DFT results

formula	symmetry	system	theory	Voronoi atomic spin population ρ [electrons]
diamond cubic Si	Fd-3m	Al on Si's site next to interstitial Cr, charge +1, spin 2, about Cs symmetry, nucleus: Si with 4 Si at 2.33 to 2.42 Å and 1 Cr at 2.53 Å, 2.53 Å from the atom with the most spin, mean of 2 alike	PBEsol on HSE06 geometries	0.088